Simulation summary

## (100)-cut slab of B1-ZnO (Fm-3m) with 8 cationic layers and vacuum on both sides, 2×2 lateral supercell (A = 36 Å²), top and bottom surfaces each carrying 2 H₂O
r2SCAN+rVV10 results
remark: not checked against measurements
σ_surf along the 6.02 Å cell vector (tension-positive convention): 1.76 N/m
surface stress ⊥ 6.02 Å cell edge (+ tensile, − compressive): 1.77 N/m
unsigned shear surface stress along the cell's 6.02 Å side: 0.00 N/m